1. an isolated pair of neutral Tc and Lu atoms, lowest electronic state found, spin-unrestricted: scalar-relativistic r2SCAN mean-square total spin ⟨S²⟩ at a distance of 0.35 Å 2.01, mean-square total spin ⟨S²⟩ at a distance of 0.4 Å 1.01, mean-square total spin ⟨S²⟩ at a distance of 0.45 Å 0.00, mean-square total spin ⟨S²⟩ at a distance of 0.5 Å 0.00, mean-square total spin ⟨S²⟩ at a distance of 0.6 Å 0.00, mean-square total spin ⟨S²⟩ at a distance of 0.7 Å 0.00
2. CH₃OH(ads) → CH₃O(ads) + H(ads) on Si-terminated NbSi₂(101̄2): rev-vdW-DF2 (remark: this method missed its lab check) activation barrier relative to the adsorbed reactant 0.38 eV, transition-state energy relative to the gas-phase reactant -0.23 eV
3. single Mo atom adsorbed at an A-type, square-microfaceted step of Cu(111): transition-state theory on PBEsol with r2SCAN+rVV10's prefactor (remark: the same calculation in r2SCAN+rVV10 missed its lab check on barriers; the adatom is metastable, as it's lower once it enters or rearranges the surface; only a scale, as the barrier is under 3 kT) terrace hopping rate per path at 25 °C 1.5e+11 s⁻¹, terrace hopping rate per path at 100 °C 2.3e+11 s⁻¹, terrace hopping rate per path at 250 °C 3.6e+11 s⁻¹, terrace hopping rate per path at 400 °C 4.5e+11 s⁻¹
4. gas-phase reaction ZrCl3Br → ZrCl3 + Br: PBE0-D3(BJ) (remark: not checked against measurements) BDE_298 406.6 kJ mol⁻¹, reaction entropy ΔS_r (298 K, 1 bar) 133 J/(mol K)
5. amorphous InGaZnO4 of low density (4.75 g/cm³), O atom (bonded to 2 In and 1 Ga; 3.04 Å from the defect) at an O vacancy (charge 0; the missing O was bonded to 1 In, 1 Ga and 1 Zn; nearest metals Ga at 1.5 Å, In at 1.9 Å, Zn at 2.2 Å, Ga at 3.3 Å and Ga at 3.4 Å): r2SCAN (remark: not checked against measurements; a learned potential made the glass; with the core hole its sign may differ) initial-state O 1s core-level binding energy shift relative to the O average in the defect-free film -0.34 eV, initial-state oxygen 1s core-electron binding energy minus that of the same atom without the defect -0.03 eV
6. hexagonal SiC (P6₃mc), copper on the silicon sublattice at the Si core of a basal 90° Shockley partial, 4H polytype, Burgers vector 1/3⟨1-100⟩, line along ⟨11-20⟩, glide plane (0001), core structure: glide set, with the double-period reconstruction, one defect per 12.3 Å of line: HSE06 on r2SCAN geometries (remark: the same calculation in r2SCAN missed its lab check in Si; the clean core has a lower form, which was corrected for) binding energy to the dislocation (positive = attractive) for a mid-gap Fermi level, charge state 0 at the core and -1 in the bulk 2.64 eV, binding energy to the dislocation in charge state +1 (positive = attractive) 3.85 eV, binding energy to the dislocation in charge state 0 (positive = attractive) 2.98 eV, binding energy to the dislocation in charge state -1 (positive = attractive) 2.62 eV, binding energy to the dislocation in charge state -2 (positive = attractive) 1.71 eV
7. the aqueous cleavage of the Si-O bond of Si(CH3)2F-OSiH3 (a cluster model of a low-k organosilicate) by H3PO4, 3 further explicit waters, etchant at 1 mol/L, associative path: LC-ωPBE-D3(BJ)/SMD//B3LYP-D4 (remark: this method missed its lab check; in ωB97M-V/SMD it lies below a neighboring minimum, so is no barrier from that side) Gibbs free energy of the first transition state (Si-O bond formation) relative to the separated reactants at 25 °C 75.5 kJ mol⁻¹
8. amorphous MgSiO3, reaction Si-O + HF → Si-F + H-O of one molecule with one Si-O bond, at one 1.59 Å bond picked for a low transition state, with the attacked Si bonded to 4 O, and the leaving O to 1 Si and 2 Mg at angles of 90° and 135° to the bond: r2SCAN+rVV10 (remark: this method missed its lab check on reaction energies; a learned potential made the glass; other bonds change too; the search is unsure in glasses with a metal; the attacked bond doesn't fully break; counted from a lower form of the glass) product-state energy with the free molecule plus empty glass as the zero of energy (negative = more stable) -0.45 eV
9. adsorbed Co(CH₃CH(CH₃)NCHCNCH(CH₃)CH₃) fragment on the mixed Co–Si-terminated (100) facet of CoSi: optB88-vdW//rev-vdW-DF2 (remark: the same calculation in rev-vdW-DF2 missed its lab check) E_f (vs. Co(s), CH₄(g), NH₃(g), H₂(g)) 5.96 eV
10. gas-phase dissociation InH3(NHMe2) → InH3 + HNMe2: r2SCAN-D4//ωB97X-D3(BJ) (remark: not checked against measurements) D_0 0.93 eV
11. initially bare bixbyite In2O3(111), after adsorbing 6.8 HBr per nm², 1.78 nm² cell: r2SCAN+rVV10 (remark: a rebuilt layer, which a real surface needn't reach) average Bader charge before modification on lifted surface O bonded to 1 added H -1.26 e, average Bader atomic charge after the modification, for lifted surface O bonded to 1 of the added H -1.27 e, average length of the intact O–In back bonds before surface modification (lifted surface O bonded to 1 added H) 2.146 Å, mean bond length after surface treatment for the retained back bonds to indium of a lifted surface oxygen atom binding 1 added H 2.124 Å
12. reaction 21 CuAl2(s) + Cu(hfac)2(g) → 4/3 Al2O3(s) + 10/3 Al4C3(s) + 4 AlF3(s) + 22 CuAl(s) + H2(g), hfac: hexafluoroacetylacetonate: r2SCAN+rVV10//rev-vdW-DF2 (remark: this method missed its lab check, putting depositions too far uphill) ΔE_elec of reaction -57.48 eV, Gibbs free energy of reaction at 200 °C and 1 bar partial pressure of each gas -55.45 eV, Gibbs free energy of reaction at 300 °C and 1 bar partial pressure of each gas -54.91 eV, Gibbs free energy of reaction at 400 °C and 1 bar partial pressure of each gas -54.37 eV
13. the gas-phase reaction HiPr-amd → CH3CH(CH3)NHC(CH3)NH + CH3CHCH2, HiPr-amd: N,N'-diisopropylacetamidine: r2SCAN+rVV10//PBE0-D3(BJ) (remark: not checked against measurements) ΔH_298K of reaction 78.8 kJ mol⁻¹
14. gaseous RhCp(thf)⁺, doublet, cation of: (cyclopentadienyl)(tetrahydrofuran)rhodium: ωB97X-D3(BJ) E_ZPE 5.563 eV
15. the Σ13 (320)[001] symmetric tilt grain boundary in fcc Au: PBEsol (remark: the same calculation in r2SCAN missed its lab check) GB energy 0.491 J/m2
16. aqueous cleavage of the Si-Si bond of SiH3-SiH3 (a cluster model of silicon) by F⁻ with NH4⁺, 3 additional explicit water molecules, 1 M preassociated etchant, associative pathway: LC-ωPBE-D3(BJ)/SMD//B3LYP-D4 (remark: this method missed its lab check) G(reactant complex) − G(separated reactants) at 25 °C 28.9 kJ mol⁻¹, Gibbs free energy of the first transition state (Si-F bond formation) relative to the separated reactants at 25 °C 68.8 kJ mol⁻¹, Gibbs energy change from the separated reactants to the first intermediate (adduct) at 25 °C 63.3 kJ mol⁻¹, ΔG(separated reactants → Int2) at 25 °C, with the bond cleaved and a new substituent on the central atom 108.9 kJ mol⁻¹, Gibbs free energy of intermediate 3 (bond cleaved, new group on the central atom) relative to the separated reactants at 25 °C 108.4 kJ mol⁻¹, free energy of the H-transfer transition state TS4 relative to the isolated reactants at 25 °C 104.9 kJ mol⁻¹